DFT results

low-cristobalite SiO2(101) (single-silanol coverage: 4.9 nm⁻²), band of the O-H stretch of weakly hydrogen-bonded OH bonded to Si (the higher in wavenumber of 2 such; 2 modes per cell) at the reacting site before the step O-H* + Hf(MeCp)2Me(OMe) → O-Hf(MeCp)Me(OMe)* + MeCpH, 1.6 nm² supercell; r²SCAN+rVV10; mean length of the bonds involved in the stretch 0.964 Å; Cartesian interatomic force constant along the bond 48.9 eV/Å²; H-bond length d(H···O) 2.55 Å